| Compound | Symmetry | Method | Hill-averaged shear modulus GH [GPa] | Hill-averaged Young's modulus [GPa] | Elastic stiffness constant C11 [GPa] | Elastic stiffness constant C12 [GPa] | Elastic stiffness constant C13 [GPa] | Elastic stiffness constant C33 [GPa] |
|---|---|---|---|---|---|---|---|---|
| rhombohedral Cd3Hg2S4Te | R3m | PBEsol | 15.13 | 41.59 | 80.70 | 44.47 | 39.81 | 88.08 |